[RPBE//r2SCAN+rVV10] β-Si3N4(0001) with respective NH2 and NH surface densities of 6.0 and 6.0 nm⁻², reaction N-H* + Ti(OMe)4 → N-Ti(OMe)3* + MeOH (first ligand exchange), 1.50 nm² cell (remark: r2SCAN+rVV10 missed its lab check on barriers): forward barrier from the adsorbed state = 0.61 eV, ETS relative to the separated reactants = 1.35 eV, reverse energy barrier from the product state before desorption = 0.41 eV, overall energy barrier including desorption (largest rise from any state to a subsequent one) = 1.35 eV
[HSE06-D3(BJ)//r2SCAN+rVV10] Ge(001)-(2×1):Cl, reaction P(SiH3)3(g) + Cl* → P(SiH3)2* + SiH3Cl(g) (exchange with a surface group; the two bonds swap partners) at a surface Sn atom next to Ge, 2.56 nm² cell (remark: not checked against measurements): Ea (relative to the adsorbed state) = 0.72 eV, transition state energy with respect to the isolated reactants = -0.06 eV, energy barrier of the reverse surface reaction, from adsorbed products = 0.72 eV, overall energy barrier including desorption (largest rise from any state to a later one) = 0.72 eV
[r2SCAN on r2SCAN+rVV10 geometries] hydrogen-free a-SiOC containing 9 at.% carbon (Si42C10O64 cell), reaction Si-O + CH3OH → Si-OCH3 + H-O of one molecule with one Si-O bond, at the bond with the lowest transition state found (remark: barely checked against measurements; the glass is a bond-switching model; probably about 0.2 eV too low, to judge by coupled cluster on molecules; includes the molecule's move from another atom, where it may react more easily): reaction barrier measured from the molecule's most stable state beside the bond = 0.62 eV
[RPBE//r2SCAN+rVV10] α-cristobalite SiO2(101) surface with 4.9 single silanol groups/nm², reaction La-O-H* + TiCl4 → La-O-TiCl3* + HCl (next cycle's ligand exchange; following O-H* + LaCp3 → O-La(C5H5)2* + CpH and then O-La(C5H5)2* + H2O → O-La(C5H5)(OH)* + CpH and then O-La(C5H5)(OH)* + H2O → O-La(OH)2* + CpH; the grafted La is bonded to two O and two OH of the surface), 1.63 nm² cell (remark: r2SCAN+rVV10 missed its lab check on barriers; a lower path may exist; the starting surface has a lower form): forward barrier from the adsorbed state = 0.53 eV, ETS relative to the separated reactants = -0.23 eV, reverse energy barrier from the product state before desorption = 0.22 eV, overall energy barrier including desorption (largest rise from any state to a subsequent one) = 0.53 eV
[RPBE//r2SCAN+rVV10] (111) surface of germanium with every outermost atom terminated by a single hydrogen atom, etch step (*Ge)SiH(OH)2 + HCl(g) → *GeH + SiHCl(OH)2(g) (HCl breaking the last Si-Ge back bond), 1.25 nm² cell (remark: r2SCAN+rVV10 missed its lab check on barriers): forward barrier from the adsorbed state = 1.37 eV, barrier height relative to the separated reactants = 1.32 eV, backward activation energy Ea,b (adsorbed products as reference) = 2.14 eV
[HSE06-D3(BJ)//r2SCAN+rVV10 with a ωB97M-V cluster correction] Si(110), with one H on each top Si atom, etch step (*Si)Si(OH)3 + H2O(g) → *SiH + Si(OH)4(g) (H2O breaking the last Si-Si back bond; once the site has reacted with 2 H2O), 1.25 nm² cell (remark: r2SCAN+rVV10 missed its lab check on barriers): forward barrier from the adsorbed state = 1.17 eV, barrier height relative to the separated reactants = 0.71 eV
[r2SCAN+rVV10] hydroxylated β-Ga2O3(010), with 5.8 terminal OH and 5.8 bridging OH per nm², reaction O-H* + Ta(NMe2)5 → O-Ta(NMe2)4* + HNMe2 (first ligand exchange), 1.37 nm² cell (remark: this method missed its lab check on barriers): Ea (relative to the adsorbed state) = 0.37 eV, transition state energy with respect to the isolated reactants = -0.79 eV
[ωB97M-V//r2SCAN+rVV10] hydroxylated (001) surface of monoclinic HfO2, bearing 7.6 bridging OH groups per square nanometre, reaction O-H* + MgCp2 → O-Mg(C5H5)* + CpH (first ligand exchange), 1.06 nm² cell (remark: r2SCAN+rVV10 missed its lab check on barriers; a higher saddle may lie on the way): Ea (relative to the adsorbed state) = 0.51 eV, transition state energy with respect to the isolated reactants = -0.74 eV, energy barrier of the reverse surface reaction, from adsorbed products = 0.95 eV
[rev-vdW-DF2 on r2SCAN+rVV10 geometries] GeSe in non-crystalline form, reaction Ge-Ge + H2S → Ge-SH + H-Ge of one molecule with one Ge-Ge bond, at the bond with the lowest transition state found (remark: barely checked against measurements; a learned potential made the glass; probably about 0.2 eV too low, to judge by coupled cluster on molecules): reaction barrier measured from the molecule's most stable state beside the bond = 0.52 eV
[HSE06-D3(BJ)//r2SCAN+rVV10] otherwise clean Si(001)(2×1), reaction F* + H* → HF(g) (recombinative desorption) at neighbouring atoms of two dimers in one row (Si-F and Ge-H), 2.36 nm² cell (remark: r2SCAN+rVV10 missed its lab check on barriers; the reference surface relaxed to a lower form): activation energy Ea = 2.50 eV, reverse energy barrier from the product state before desorption = 0.24 eV, overall energy barrier including desorption (largest rise from any state to a subsequent one) = 2.50 eV
[r2SCAN+rVV10] otherwise pristine GaAs(001)-(2×4)β2, reaction AsHC(CH3)3* → AsH* + H* + CH2C(CH3)2(g) (β-hydride elimination; the group's β H atom goes to a surface Ga atom that is two bonds from its site) at a threefold atom at the trench's edge and the dimer atom that it bears (Ga-AsHC(CH3)3 and As-H), 2.55 nm² cell (remark: not checked against measurements; a lower path may exist; the reference surface relaxed to a lower form): forward activation energy = 2.63 eV, backward barrier from an intermediate = 1.31 eV
[r2SCAN+rVV10] adsorbate-free Sc2O3(111) (bixbyite), ligand transfer O* + SF4 → O-SF3* + F*, which hands F to a top Sc atom (originally bonded to 5 O), 1.67 nm² cell (remark: not checked against measurements; a barrierless path may exist; the ligand ends on another atom): activation energy Ea, referenced to the adsorbed state = 0.04 eV, TS energy relative to separated reactants = -1.10 eV, backward reaction barrier = 0.81 eV
[r2SCAN on r2SCAN+rVV10 geometries] Si-rich hydrogenated amorphous silicon nitride (a-SiN:H, 13 at.% H, Si52N56H16 supercell), reaction Si-H + H2 → Si-H + H2 of one molecule with one Si-H bond, at the bond with the lowest transition state found (remark: barely checked against measurements; the glass is a bond-switching model; probably about 0.2 eV too low, to judge by coupled cluster on molecules): reaction barrier measured from the molecule's most stable state beside the bond = 1.91 eV
[RPBE//r2SCAN+rVV10] chlorinated α-Al2O3(0001) (terminal Cl density 5.1 nm⁻², bridging OH density 5.1 nm⁻²), reaction O-H* + AlMe3 → O-AlMe2* + CH4 (first ligand exchange), 1.37 nm² cell (remark: r2SCAN+rVV10 missed its lab check on barriers): Ea as the largest rise from a minimum to a saddle point = 2.36 eV, ETS relative to the separated reactants = 2.90 eV, reverse Ea, largest rise from a local minimum to a saddle along the reverse path = 3.17 eV, overall energy barrier including desorption (largest rise from any state to a subsequent one) = 2.90 eV
[HSE06-D3(BJ)//r2SCAN+rVV10] bare GaN(10-10) slab, etch step *NH2 + *NH → *N + NH3(g) (NH3 forming from NH2 and a neighbouring NH; once the site has reacted with 3 HBr), 0.99 nm² cell (remark: not checked against measurements; the initial surface may have a lower form): reaction barrier height = 3.36 eV, backward activation energy Ea,b (adsorbed products as reference) = 0.63 eV
[r2SCAN+rVV10] bare tetragonal SrTiO3(001), SrO-ended, etch step CH3F(g) → CH3 (on 1 O) + F (on 2 Sr), with the surface's Ti-O parted (CH3F breaking its C-F bond), 1.21 nm² cell (remark: not checked against measurements): activation energy Ea, referenced to the adsorbed state = 1.86 eV, TS energy relative to separated reactants = 1.42 eV, backward reaction barrier = 3.13 eV
[HSE06-D3(BJ)//r2SCAN+rVV10 with a ωB97M-V cluster correction] diamond(111) with every top-layer C capped by a single F, etch step (*C)3CF + F(g) → (*C)2CF2 + *C• (F• breaking the C-C back bond), 0.88 nm² cell (remark: r2SCAN+rVV10 missed its lab check on barriers; semilocal DFT tends to lower or remove radicals' barriers): activation energy Ea, referenced to the adsorbed state = 6.18 eV, TS energy relative to separated reactants = 6.16 eV
[RPBE//r2SCAN+rVV10] GaSb(110) clean surface, reaction H2S(g) → SH* + H* (dissociative adsorption; SH goes to the Ga atom and H to the Sb atom) at two bonded surface atoms (bare Ga and bare Sb), 1.58 nm² cell (remark: r2SCAN+rVV10 missed its lab check on barriers): Ea (relative to the adsorbed state) = 1.04 eV, transition state energy with respect to the isolated reactants = 0.83 eV, backward reaction barrier = 1.03 eV
[RPBE//r2SCAN+rVV10] otherwise clean InAs(111)B-2×2, reaction C2H5* → H* + C2H4(g) (β-hydride elimination; the group's β H atom goes to a surface As atom that is bonded to its site) at two atoms of one trimer (As-C2H5 and bare As), 1.92 nm² cell (remark: not checked against measurements; a higher saddle may lie on the way; other bonds change too; the forward barrier counts from a state in which a bond has already changed; the saddle covers only part of the step; the surface rearranged as it relaxed): activation barrier from the start of the path = 1.59 eV, energy barrier of the reverse surface reaction, from adsorbed products = 0.54 eV
[RPBE//r2SCAN+rVV10] bare GaP(110) slab, etch step *GaBr2 + Br2(g) → *GaBr2-Br + Br (on 1 P), where Br is shared with Ga (Br2 splitting its Br-Br bond; once the site has reacted with 2 Br2), 1.25 nm² cell (remark: not checked against measurements; a barrierless path may exist; a higher saddle may lie on the way; a lower path may exist; the molecule first splits at other atoms; the saddle covers only a later part of the step): energy barrier measured from the path's initial state = 0.20 eV, barrier height relative to the separated reactants = -1.69 eV